Simulation summary

At the r2SCAN level, Heusler MgNi<sub>2</sub>In (metal: Mg, role: anode) shows a mean voltage with Mg down to 0.05 V of 0.10 V, a capacity for Mg down to 0.05 V of 104 mAh/g and a change of volume with Mg down to 0.05 V of 23 %.